First-principles data

formula, system, theory, remark, result
amorphous SiO2 surface bearing 4.1 OH groups per nm², "reaction Mo(CO)6 → Mo(CO)5* + CO at a full inhibitor layer of butyltrihydroxysilane (bound by Si(nBu)(OH)3 + H* → SiC4H11O2* + H2O; 2.8 per nm²), less one molecule per cell,, surface cell area 1.45 nm²", r²SCAN+rVV10, not checked against measurements; an unconfirmed saddle; one patch of a glass that a learned potential made; the slab has a lower form, "apparent activation energy relative to the separated reactants 0.56 eV; activation energy from the adsorbed state 1.35 eV; TS energy on the inhibited surface relative to that on the uninhibited surface, each at its best site 0.19 eV"
bare ruthenium(0001), "reaction Ru(EtCp)(NC4H4) → Ru(EtCp)* + NC4H4* (Ru(EtCp)(NC4H4) = (ethylcyclopentadienyl)(pyrrolyl)ruthenium) at a full inhibitor layer of bis(dimethylamino)dimethylsilane (bound by SiMe2(NMe2)2 → SiC6H17N2* + ½ H2; 1.9 per nm²), surface cell area 1.57 nm²", r²SCAN+rVV10, "not checked against measurements; the inhibitors move aside, over an unknown barrier; the top may be a constrained point on the way into the layer", "apparent activation energy relative to the separated reactants 0.97 eV; TS energy on the inhibited surface relative to that on the uninhibited surface, each at its best site 4.57 eV"
amorphous HfO2 surface bearing 6.7 OH groups per nm², "reaction [C4H9S]* + Hf(MeCp)2Me(OMe) → Me* + [C4H9S]Hf(MeCp)2(OMe) (Hf(MeCp)2Me(OMe) = methoxo(methyl)bis(methylcyclopentadienyl)hafnium) at a full inhibitor layer of butanethiol (bound by BuSH + OH* → C4H9S* + H2O; 3.3 per nm²), less one molecule per cell,, surface cell area 1.19 nm²", ωB97M-V//r²SCAN+rVV10, not checked against measurements; one patch of a glass that a learned potential made, "apparent activation energy relative to the separated reactants 0.25 eV; activation energy from the adsorbed state 1.33 eV; ΔE_rxn (separated reactants → adsorbed products) 0.20 eV; overall reaction energy, separated reactants to separated products 1.61 eV"
amorphous Al2O3 surface bearing 7.2 OH groups per nm², "reaction O-[C3H9Si]* + MoO2Cl2 → O-MoOCl2(O[C3H9Si])* at a full inhibitor layer of (dimethylamino)trimethylsilane (bound by SiMe3(NMe2) + H* → SiC3H9* + C2H7N; 2.7 per nm²), surface cell area 1.11 nm²", rev-vdW-DF2//r²SCAN+rVV10, not checked against measurements; one patch of a glass that a learned potential made; the slab has a lower form, apparent activation energy relative to the separated reactants 0.66 eV; activation energy from the adsorbed state 1.17 eV; ΔE_rxn (separated reactants → adsorbed products) -1.08 eV